Relaxed structures from a DFT study of these cases:
- triangular 10-atom Cu islands on the (111) surface of Cu (Fm-3m); unreconstructed, one layer high on the crystal's own sites, 6×6 cell, one bounded by A steps (square microfacets) and one by B steps (triangular microfacets)
- a triangular 10-atom Cu island on the (111) surface of Cu (Fm-3m); unreconstructed, one layer high on the crystal's own sites, 6×6 cell

They can include metastable forms, forms that only their symmetry keeps from distorting, and reference structures, such as a clean host or a free molecule. Many lattices were held, and may come from another functional.

A slab (154 Cu atoms), relaxed in PBEsol with the first 72 atoms held:
154
Lattice="15.1441 0 0 7.5721 13.1152 0 0 0 20.2" pbc="T T F"
Cu 0 0 5.509
Cu 2.524 0 5.509
Cu 5.048 0 5.509
Cu 7.572 0 5.509
Cu 10.096 0 5.509
Cu 12.62 0 5.509
Cu 1.262 2.186 5.509
Cu 3.786 2.186 5.509
Cu 6.31 2.186 5.509
Cu 8.834 2.186 5.509
Cu 11.358 2.186 5.509
Cu 13.882 2.186 5.509
Cu 2.524 4.372 5.509
Cu 5.048 4.372 5.509
Cu 7.572 4.372 5.509
Cu 10.096 4.372 5.509
Cu 12.62 4.372 5.509
Cu 15.144 4.372 5.509
Cu 3.786 6.558 5.509
Cu 6.31 6.558 5.509
Cu 8.834 6.558 5.509
Cu 11.358 6.558 5.509
Cu 13.882 6.558 5.509
Cu 16.406 6.558 5.509
Cu 5.048 8.743 5.509
Cu 7.572 8.743 5.509
Cu 10.096 8.743 5.509
Cu 12.62 8.743 5.509
Cu 15.144 8.743 5.509
Cu 17.668 8.743 5.509
Cu 6.31 10.929 5.509
Cu 8.834 10.929 5.509
Cu 11.358 10.929 5.509
Cu 13.882 10.929 5.509
Cu 16.406 10.929 5.509
Cu 18.93 10.929 5.509
Cu 1.262 0.729 7.57
Cu 3.786 0.729 7.57
Cu 6.31 0.729 7.57
Cu 8.834 0.729 7.57
Cu 11.358 0.729 7.57
Cu 13.882 0.729 7.57
Cu 2.524 2.914 7.57
Cu 5.048 2.914 7.57
Cu 7.572 2.914 7.57
Cu 10.096 2.914 7.57
Cu 12.62 2.914 7.57
Cu 15.144 2.914 7.57
Cu 3.786 5.1 7.57
Cu 6.31 5.1 7.57
Cu 8.834 5.1 7.57
Cu 11.358 5.1 7.57
Cu 13.882 5.1 7.57
Cu 16.406 5.1 7.57
Cu 5.048 7.286 7.57
Cu 7.572 7.286 7.57
Cu 10.096 7.286 7.57
Cu 12.62 7.286 7.57
Cu 15.144 7.286 7.57
Cu 17.668 7.286 7.57
Cu 6.31 9.472 7.57
Cu 8.834 9.472 7.57
Cu 11.358 9.472 7.57
Cu 13.882 9.472 7.57
Cu 16.406 9.472 7.57
Cu 18.93 9.472 7.57
Cu 7.572 11.658 7.57
Cu 10.096 11.658 7.57
Cu 12.62 11.658 7.57
Cu 15.144 11.658 7.57
Cu 17.668 11.658 7.57
Cu 20.192 11.658 7.57
Cu 2.517 1.453 9.612
Cu 5.048 1.459 9.612
Cu 7.579 1.453 9.612
Cu 10.102 1.463 9.604
Cu 12.62 1.468 9.604
Cu 15.138 1.463 9.604
Cu 3.788 3.642 9.612
Cu 6.308 3.642 9.612
Cu 8.836 3.638 9.604
Cu 11.358 3.639 9.608
Cu 13.882 3.639 9.608
Cu 16.404 3.638 9.604
Cu 5.048 5.837 9.612
Cu 7.569 5.833 9.604
Cu 10.098 5.83 9.596
Cu 12.62 5.829 9.598
Cu 15.142 5.83 9.596
Cu 17.672 5.833 9.604
Cu 6.318 8.017 9.604
Cu 8.831 8.017 9.608
Cu 11.358 8.015 9.598
Cu 13.882 8.015 9.598
Cu 16.41 8.017 9.608
Cu 18.922 8.017 9.604
Cu 7.582 10.195 9.604
Cu 10.092 10.202 9.608
Cu 12.62 10.199 9.596
Cu 15.148 10.202 9.608
Cu 17.658 10.195 9.604
Cu 20.192 10.197 9.595
Cu 8.836 12.378 9.604
Cu 11.353 12.388 9.604
Cu 13.887 12.388 9.604
Cu 16.404 12.378 9.604
Cu 18.927 12.388 9.595
Cu 21.457 12.388 9.595
Cu 0.021 0.012 11.602
Cu 10.075 0.012 11.602
Cu 12.62 0.023 11.599
Cu 7.574 4.373 11.634
Cu 10.097 4.388 11.631
Cu 12.62 4.393 11.634
Cu 15.144 4.388 11.631
Cu 17.666 4.373 11.634
Cu 8.848 6.55 11.631
Cu 11.362 6.56 11.633
Cu 13.878 6.56 11.633
Cu 16.392 6.55 11.631
Cu 5.048 8.719 11.602
Cu 10.115 8.733 11.634
Cu 12.62 8.739 11.633
Cu 15.125 8.733 11.634
Cu 6.33 10.918 11.599
Cu 11.372 10.921 11.631
Cu 13.869 10.921 11.631
Cu 18.91 10.918 11.599
Cu 12.62 13.112 11.634
Cu 3.786 2.186 11.659
Cu 6.31 2.186 11.659
Cu 8.824 2.217 11.665
Cu 11.359 2.23 11.687
Cu 13.881 2.23 11.687
Cu 16.417 2.217 11.665
Cu 5.048 4.372 11.659
Cu 6.332 6.533 11.665
Cu 18.909 6.533 11.665
Cu 7.611 8.722 11.687
Cu 17.629 8.722 11.687
Cu 8.872 10.906 11.687
Cu 16.368 10.906 11.687
Cu 10.128 13.109 11.665
Cu 15.112 13.109 11.665
Cu 1.173 0.677 13.55
Cu 8.923 0.677 13.55
Cu 5.048 7.389 13.55
Cu 11.384 0.67 13.598
Cu 13.856 0.67 13.598
Cu 6.273 9.524 13.598
Cu 18.967 9.524 13.598
Cu 7.509 11.664 13.598
Cu 17.732 11.664 13.598
Cu 20.192 11.658 13.671

A slab (154 Cu atoms), relaxed in PBEsol with the first 72 atoms held:
154
Lattice="15.1441 0 0 7.5721 13.1152 0 0 0 20.2" pbc="T T F"
Cu 0 0 5.509
Cu 2.524 0 5.509
Cu 5.048 0 5.509
Cu 7.572 0 5.509
Cu 10.096 0 5.509
Cu 12.62 0 5.509
Cu 1.262 2.186 5.509
Cu 3.786 2.186 5.509
Cu 6.31 2.186 5.509
Cu 8.834 2.186 5.509
Cu 11.358 2.186 5.509
Cu 13.882 2.186 5.509
Cu 2.524 4.372 5.509
Cu 5.048 4.372 5.509
Cu 7.572 4.372 5.509
Cu 10.096 4.372 5.509
Cu 12.62 4.372 5.509
Cu 15.144 4.372 5.509
Cu 3.786 6.558 5.509
Cu 6.31 6.558 5.509
Cu 8.834 6.558 5.509
Cu 11.358 6.558 5.509
Cu 13.882 6.558 5.509
Cu 16.406 6.558 5.509
Cu 5.048 8.743 5.509
Cu 7.572 8.743 5.509
Cu 10.096 8.743 5.509
Cu 12.62 8.743 5.509
Cu 15.144 8.743 5.509
Cu 17.668 8.743 5.509
Cu 6.31 10.929 5.509
Cu 8.834 10.929 5.509
Cu 11.358 10.929 5.509
Cu 13.882 10.929 5.509
Cu 16.406 10.929 5.509
Cu 18.93 10.929 5.509
Cu 1.262 0.729 7.57
Cu 3.786 0.729 7.57
Cu 6.31 0.729 7.57
Cu 8.834 0.729 7.57
Cu 11.358 0.729 7.57
Cu 13.882 0.729 7.57
Cu 2.524 2.914 7.57
Cu 5.048 2.914 7.57
Cu 7.572 2.914 7.57
Cu 10.096 2.914 7.57
Cu 12.62 2.914 7.57
Cu 15.144 2.914 7.57
Cu 3.786 5.1 7.57
Cu 6.31 5.1 7.57
Cu 8.834 5.1 7.57
Cu 11.358 5.1 7.57
Cu 13.882 5.1 7.57
Cu 16.406 5.1 7.57
Cu 5.048 7.286 7.57
Cu 7.572 7.286 7.57
Cu 10.096 7.286 7.57
Cu 12.62 7.286 7.57
Cu 15.144 7.286 7.57
Cu 17.668 7.286 7.57
Cu 6.31 9.472 7.57
Cu 8.834 9.472 7.57
Cu 11.358 9.472 7.57
Cu 13.882 9.472 7.57
Cu 16.406 9.472 7.57
Cu 18.93 9.472 7.57
Cu 7.572 11.658 7.57
Cu 10.096 11.658 7.57
Cu 12.62 11.658 7.57
Cu 15.144 11.658 7.57
Cu 17.668 11.658 7.57
Cu 20.192 11.658 7.57
Cu 2.517 1.453 9.601
Cu 5.048 1.451 9.597
Cu 7.579 1.453 9.601
Cu 10.097 1.453 9.602
Cu 12.62 1.457 9.604
Cu 15.143 1.453 9.602
Cu 3.781 3.646 9.597
Cu 6.315 3.646 9.597
Cu 8.835 3.639 9.604
Cu 11.355 3.638 9.609
Cu 13.885 3.638 9.609
Cu 16.405 3.639 9.604
Cu 5.048 5.837 9.601
Cu 7.569 5.832 9.604
Cu 10.092 5.827 9.609
Cu 12.62 5.827 9.605
Cu 15.148 5.827 9.609
Cu 17.671 5.832 9.604
Cu 6.307 8.018 9.602
Cu 8.828 8.015 9.609
Cu 11.356 8.016 9.605
Cu 13.884 8.016 9.605
Cu 16.412 8.015 9.609
Cu 18.933 8.018 9.602
Cu 7.572 10.201 9.604
Cu 10.093 10.206 9.609
Cu 12.62 10.205 9.609
Cu 15.147 10.206 9.609
Cu 17.669 10.201 9.604
Cu 20.192 10.197 9.601
Cu 8.83 12.388 9.602
Cu 11.354 12.388 9.604
Cu 13.886 12.388 9.604
Cu 16.41 12.388 9.602
Cu 18.927 12.388 9.601
Cu 21.457 12.388 9.601
Cu 3.781 2.183 11.598
Cu 6.315 2.183 11.598
Cu 8.885 2.213 11.64
Cu 16.355 2.213 11.64
Cu 5.048 4.377 11.598
Cu 7.625 4.402 11.649
Cu 12.62 4.373 11.635
Cu 17.615 4.402 11.649
Cu 6.359 6.588 11.64
Cu 11.365 6.561 11.637
Cu 13.875 6.561 11.637
Cu 18.881 6.588 11.64
Cu 10.097 8.743 11.635
Cu 12.62 8.736 11.637
Cu 15.143 8.743 11.635
Cu 18.934 10.932 11.631
Cu 21.45 10.932 11.631
Cu 10.094 13.057 11.64
Cu 12.62 13.054 11.649
Cu 15.146 13.057 11.64
Cu 20.192 13.11 11.631
Cu 11.37 2.181 11.655
Cu 13.871 2.181 11.655
Cu 10.119 4.384 11.655
Cu 15.121 4.384 11.655
Cu 8.856 6.571 11.655
Cu 16.384 6.571 11.655
Cu 7.573 8.756 11.655
Cu 17.667 8.756 11.655
Cu 20.192 8.765 11.663
Cu 8.824 10.922 11.655
Cu 11.357 10.904 11.655
Cu 13.883 10.904 11.655
Cu 16.416 10.922 11.655
Cu 17.687 13.105 11.663
Cu 22.698 13.105 11.663
Cu 1.356 0.783 13.54
Cu 8.74 0.783 13.54
Cu 5.048 7.178 13.54
Cu 3.811 0.776 13.594
Cu 6.285 0.776 13.594
Cu 2.577 2.912 13.594
Cu 7.519 2.912 13.594
Cu 3.814 5.055 13.594
Cu 6.282 5.055 13.594
Cu 5.048 2.914 13.674
